Simulation summary

| Formula | Symmetry | Case | Theory | Remark | Result |
|---|---|---|---|---|---|
| MgTiRhGa | F-43m | - | DFT (PBEsol) | - | harmonic mean of the directional hole effective masses 0.920 m_e; VRH shear modulus G 52.13 GPa; E_VRH 139.4 GPa; C11 167.4 GPa; C12 130.1 GPa |
| Ti4CuAl5 | P-6m2 | - | DFT (PBEsol) | - | compression modulus 114 GPa |
| CaScAu2Pb2 | P-3m1 | - | HSE06 hybrid DFT | - | near-Fermi-level density of states (DOS, window half-width ≈ 0.2 eV) 0.463 states/eV per atom |
| Cs2ZrI6 | Fm-3m | - | HSE12 | - | calculated direct gap E_g,dir 3.116 eV |
| Bi2Sn3As6 | R3m | - | DFT (PBEsol) | - | cell volume per atom 24.6 Å3/atom |
| ZrIrCu | Cmcm | at 10 GPa | r2SCAN meta-GGA | - | maximum first-shell Zr–neighbour separation r_max 3.325 Å; volume strain ε_V -4.721 % |
| CdZn3Se4 | R3m | - | HSE06 hybrid DFT | - | formation energy from the elements -0.83 eV per atom |
| Hg5S2SeTe2 | C2/m | - | HISS | - | calculated band gap E_g 0.00 eV |
| MgCdO2 | R-3m | - | rMGGAC | - | calculated band gap E_g 2.21 eV |
| Ca2LaTaO6 | R-3 | external pressure of 10 GPa | LDA (VWN) | - | calculated direct gap E_g,dir 3.887 eV |
| Zn2LaSi2 | P4/mmm | on the lattice of Mg2LaSi2 | DFT (PBEsol) | - | near-Fermi-level density of states (DOS, window half-width ≈ 0.2 eV) 0.324 states/eV per atom; direction-averaged Drude plasma frequency 4.632 eV; intraband plasma frequency ω_p (E ∥ ab) 4.670 eV; Drude plasma energy ħω_p along the c axis 4.554 eV; orientationally averaged ρλ figure of merit 17.36 10⁻¹⁶ Ω m²; bulk resistivity × MFP, basal plane 16.87 10⁻¹⁶ Ω m² |
| V3Mo3Sn2 | R32 | - | MACE-MPA-0 (machine-learned potential) | without LO-TO splitting | highest-frequency Γ mode without LO–TO splitting 216 cm^-1 |